Calculations on the initial uptake of MoOCl4 with no inhibitor on bare Mo(110) versus α-cristobalite SiO2(101) with 4.9 single silanols per nm² (precursor supplied at 10 Pa) with transition-state theory on optB88-vdW//r²SCAN+rVV10 (no better than guessing on published processes) (remark: r2SCAN+rVV10 missed its lab check on sticking probabilities; first steps on ideal surfaces, not a film's selectivity; this approach missed its lab check on selectivity; uptake on Mo(110) may be too high; uptake on hydroxylated cristobalite may be too low) yield a log10 of the uptake rate on Mo(110) over that on hydroxylated cristobalite (550 °C) of 2.9.

Calculations on the reaction Hf(hfac)* + 3 F* → Hf vacancy + HfF3(hfac)(g) at a top Hf atom (originally bonded to already come out onto the surface, 6.3 Å from its site, and has 6 F) on m-HfO₂(1̄11) fluorinated to 18.3 F per nm² (reconstructed surface, 1.31 nm² cell) with HSE06-D3(BJ)//r²SCAN+rVV10 (remark: not checked against measurements; the surface has many rebuilt forms, and lower ones may exist; the surface is metastable, as it has a lower form) yield an energy to desorb the etch product of 2.85 eV.

Calculations on one Cs adatom on unsupported graphene with a four-atom hole (a C and its three first neighbours) whose 6 dangling bonds are each passivated by one H with HSE06+rVV10 on r²SCAN+rVV10 geometries (remark: not checked against measurements) yield a ΔE‡ for passage through the sheet, relative to the landing site of 3.24 eV.

Calculations on the etch step CCl4(g) → CCl3 (near the surface, with no covalent bond to it) + Cl (on 1 Zr), where the CCl3 is held as a cation (CCl4 breaking its C-Cl bond) on clean (1̄11) facet of m-ZrO₂ (in-plane supercell area: 1.33 nm2) with transition-state theory on r²SCAN+rVV10 (remark: not checked against measurements) yield a log10 of the reaction rate per free site (s⁻¹) from the gas at 1 Torr and 250 °C of -1.4, a log10 of the reaction rate per free site (s⁻¹) from the gas at 1 Torr and 600 °C of 0.0, a log10 of the rate constant (s⁻¹) from the adsorbed state at 25 °C of -5.3, a log10 of the rate constant (s⁻¹) from the adsorbed state at 250 °C of 2.6 and a log10 of the rate constant (s⁻¹) from the adsorbed state at 600 °C of 6.7.

Calculations on a single Nb adatom on Cu(111) (unreacted with the surface) with PBEsol (remark: the same calculation in r2SCAN+rVV10 missed its lab check; the program warned about an electronic state) yield an energy gain on adsorption of an isolated atom, E(slab) + E(free atom) − E(adatom/slab) of 3.95 eV.

With r²SCAN + a Boltzmann size-effect model, we obtain for CaPd2P2 in I4/mmm ((101) top surface, current in that plane and perpendicular to [010], single crystal with fully diffuse surfaces) (remark: not checked against measurements; its bulk resistivity comes from a calculation that missed its lab check) a 295 K resistivity of a square nanowire, 5 nm × 5 nm cross-section of 29.9 micro-ohm cm, a 295 K resistivity of a square nanowire, 10 nm × 10 nm cross-section of 22.2 micro-ohm cm and a 295 K resistivity of a square nanowire, 20 nm × 20 nm cross-section of 18.3 micro-ohm cm.

With r²SCAN+rVV10, we obtain for a free-standing (100) film of 6 cation layers cut from rutile (P42/mnm) SnO2 (2×1 cell, with 1 × (O replaced by 2 Cl) on each face per 30 Å² cell) (remark: not checked against measurements) an average cation–Cl bond length for surface Cl coordinated to 1 cation of 2.36 Å, an avg. Bader charge of surface Cl (1-fold cation-coordinated) of -0.56 e, an average bond length d_avg of surface Cl coordinated to 2 metal atoms of 2.49 Å, an average q_Bader of surface Cl bound to 2 cations of -0.53 e, an average bond length d_avg of surface O coordinated to 2 metal atoms of 1.97 Å and an average q_Bader of surface O bound to 2 cations of -1.16 e.

Calculations on Ca-Ti co-doped h-BN-like GaN (12.5% Ca, 12.5% Ti of cation sites), constrained to be planar (cell and ions relaxed to zero stress, single Ga₃₆Ca₆Ti₆N₄₈ SQS cell) with HSE06 on r²SCAN+rVV10 geometries (remark: not checked against measurements) yield a relative energy with respect to the wurtzite phase of 311.3 meV per formula unit.

Calculations on CHOH adsorbed on Mo(110) precovered with 7.1 F per nm² (1.12 nm² cell) with optB88-vdW//rev-vdW-DF2 (remark: the same calculation in rev-vdW-DF2 missed its lab check on clean surfaces; the layer rearranges into a higher form than its reference, and a lower one may exist) yield a formation energy referenced to gas-phase CH₄, H₂O and H₂ of 1.38 eV.

Calculations on a Ga atom (bonded to 6 O; 2.55 Å from the defect) at interstitial H (charge -1; as a hydroxyl; nearest metals Ga at 2.3 Å, Ga at 2.5 Å, In at 2.7 Å, Ga at 2.9 Å and In at 3.1 Å) in a-InGaO (In:Ga = 1:2) with HSE06 on r²SCAN geometries (remark: such values missed their lab check; a learned potential made the glass; metals trap two of the electrons, and in HSE06 such forms are almost never as stable as charge +1) yield a nuclear quadrupole coupling constant C_Q of ⁷¹Ga of 28.1 MHz.

Calculations on Co(0001) with adsorbed CHOH with optB88-vdW//rev-vdW-DF2 (remark: the same calculation in rev-vdW-DF2 missed its lab check; some starts fell apart, so it may be short-lived) yield a formation energy referenced to gas-phase CH₄, H₂O and H₂ of 1.54 eV.

Calculations on niobium at the Σ7 (213̄0)[0001] symmetric tilt grain boundary in hcp ruthenium (Ru substitutional site, 2.3 Å off the boundary plane, 1 solute/0.61 nm²) with r2SCAN (remark: this method missed its lab check) yield an energy change on moving the solute from a substitutional site in bulk Ru to the segregation site of -0.49 eV.